Simulation summary

| Crystal | Space group | System | Functional | Remark | Surface energy per unit area [J m-2] |
|---|---|---|---|---|---|
| AlGaO3 (11-20) | R3c | 9.8-Å-thick slab | SevenNet-0+D3(BJ) (machine-learned potential) | - | 1.86 |
| Al5Cu4Fe (101) | P4/mmm | 11.5-Å-thick slab | DFT-PBEsol | doubtful | 1.84 |
| Zn5S2Se2Te (100) | Imm2 | 6.0-Å-thick slab | MACE-MPA-0 (machine-learned potential) | - | 0.32 |
| Si2C3 | C2/m | (001) surface, 4.2 Å film | DFT (LDA) | doubtful: it includes the strain energy of another functional's geometry | 2.53 |